Simulation summary

Crystal, Space group, System, Functional, Remark, Result
Y6AsSe5, C2/m, -, HSEsol, -, electronic DOS in a window of about ±0.4 eV centered on the Fermi energy 0.394 states/eV per atom
MgCd2Zn3Se6, Cm, -, DD-r2SCANH, -, computed largest gap near EF 2.690 eV; computed HOMO-LUMO energy gap ΔEHL 2.690 eV
BaSn2Te3 (0 1 0) surface, P-1, 20.9 Å film, SG4, -, E_vac − E_CBM 4.50 eV
V4NiGa, Cmmm, "(100) surface, 5.9 Å film", DFT (r2SCAN), -, specific surface energy 2.53 J/m2
MgHf2Ni4Al, P-3m1, "(10-10) surface, 10.7 Å film", DFT (r2SCAN), -, specific surface energy 2.46 J/m2
K2LiP, Cmcm, -, DFT-PBEsol, -, volume 27.0 A^3/atom
CoWP2, P63/mmc, "Al-on-Co substitution (Al_Co), 1 in 8", MACE-MPA-0 (machine-learned potential), -, substitution energy E_sub 1.37 eV
β-HgS, F-43m, "Ti substituting for Hg, 1 in 27", DFT (r2SCAN), -, unit cell dimension a 5.930 angstrom; mean dopant–neighbour distance over the 4 closest atoms 2.345 angstrom; lattice volume change on a per-atom basis 0.027 %
La2Cu4AsP2, C2221, -, DFT (r2SCAN), -, mean separation ⟨d⟩ between arsenic and its 4 closest neighbors 2.552 angstrom
VS, P-6m2, "(11-20) surface, 7.8 Å film", DFT (LDA), -, E_vac − EF 4.21 eV
Y4ScSe7, Cm, "neutral Y vacancy defect (Vac_Y) (site 2 of 4), 36-atom cell, from the pure elements", DFT-PBEsol, -, defect formation enthalpy ΔHf 3.09 eV
ordered Mo0.5W0.5Ru3Ge4, R3, -, AM05, -, electronic DOS in a window of about ±0.4 eV centered on the Fermi energy 0.614 states/eV per atom
RuAl6, Cmcm, "Fe substituting for Ru, 1 in 4", DFT (r2SCAN), -, unit cell dimension a 7.434 angstrom; length of lattice vector b 6.485 angstrom; lattice parameter c 8.894 angstrom; mean dopant–neighbour distance over the 10 closest atoms 2.526 angstrom; lattice volume change on a per-atom basis -1.322 %
LaMn4Se8, R-3m, "neutral Se vacancy defect (Vac_Se) (site 2 of 2), 26-atom cell", PBEsol+DMFT, "doubtful: the cells may differ in a second way, such as a distortion that only some of them made, so their differences needn't come from the stated change", largest long-lived d-shell local moment in the paramagnetic state 4.210 μB; maximum equal-time d-shell moment 4.283 μB
Li3PrSb2, P-3m1, -, DFT-PBEsol, -, electronic DOS in a window of about ±0.2 eV centered on the Fermi energy 1.191 states/eV per atom; spin polarization P close to the Fermi level 97.11 %; maximum site-projected spin moment 2.093 μB
Cs2SrMnBr6 (10-10) surface, P-3m1, 13.3 Å film, HISS, -, VBM depth below vacuum 6.66 eV
Mg4IrPtIn2 (11-20) surface, P-6m2, 4.6 Å film, hybrid DFT (HSE06), doubtful: it includes the strain energy of another functional's geometry, specific surface energy 0.90 J/m2
Sc2Pd4ZnIn, R-3m, "Hf-on-Sc substitution (Hf_Sc), 1 in 8", DFT (r2SCAN), -, unit cell dimension a 4.542 angstrom; lattice parameter c 22.34 angstrom; mean dopant–neighbour distance over the 14 closest atoms 2.964 angstrom; lattice volume change on a per-atom basis 0.193 %
MgZn5S5Se, P3m1, "Bi-on-Se substitution (Bi_Se), 1 in 4", DFT (r2SCAN), "doubtful: the moment doesn't fit the electron count, so bands are partly filled on this k-mesh", computed largest gap near EF 0.475 eV; computed HOMO-LUMO energy gap ΔEHL 0.000 eV
Zr3CoAl3Sn2, P31m, "neutral Co on the Sn site (Co_Sn), 27-atom cell", DFT (r2SCAN), -, mean radial shift ⟨Δr⟩ of the defect's first neighbours (negative if inward) -0.191 angstrom; largest displacement of a host atom 0.219 angstrom
Na2MnSiSe4, P-4, "neutral Si vacancy defect (Vac_Si), 32-atom cell", PBEsol+DMFT, -, largest long-lived d-shell local moment in the paramagnetic state 4.267 μB; maximum equal-time d-shell moment 4.356 μB
Pt7Ag2, P-31m, -, DFT-PBEsol, -, unit cell dimension a 4.792 angstrom; lattice parameter c 6.914 angstrom
Au6Sn2Bi, C2/c, -, DFT (r2SCAN), -, shortest interatomic distance 2.714 angstrom
In5Te2Se2S, R3m, -, DFT (r2SCAN), -, elastic constant C33 34.55 GPa; elastic constant C44 12.60 GPa; Poisson's ratio νH in the Hill approximation 0.349; vL (polycrystal) 2.956 km/s; isotropic aggregate VS 1.422 km/s; Debye temperature (elastic) 158.8 K
Sc4ZnC2Bi, P-6m2, "(11-20) surface, 5.0 Å film", r2SCAN+rVV10, -, E_vac − EF 3.47 eV
Mg2Ga2Al3, C2/m, "(100) surface, 4.7 Å film", hybrid DFT (HSE06), doubtful: it includes the strain energy of another functional's geometry, specific surface energy 0.83 J/m2
CsC2N5, C2/c, "(001) surface, 15.0 Å film", DFT (LDA), -, computed min. direct gap 4.198 eV
WCo2Ni, -, "(100) film, about 9 Å thick ({110} on the underlying tetragonal axes), with Fe for the outermost Co", hybrid DFT (HSE06), -, net magnetic moment μ 0.93 μB per atom
MgCd3Zn2Te3Se3, Cm, -, hybrid DFT (HSE06), -, computed Eg 1.73 eV
ZrTiO4, -, "(110) film, about 7 Å thick ({100} on the underlying tetragonal axes), with S for the outermost O", hybrid DFT (HSE06), -, computed Eg 1.97 eV
Pt9CuSn2, P4/mmm, "neutral Cu-on-Pt antisite (site 3 of 4), 24-atom cell, from the pure elements", SevenNet-0 (machine-learned potential), -, defect formation enthalpy ΔHf 0.22 eV
In2AlN2As, P3m1, "neutral N vacancy defect (Vac_N) (next to 4 In), 24-atom cell, from the pure elements", OFR2, doubtful: it includes the strain energy of another functional's geometry, defect formation enthalpy ΔHf 1.60 eV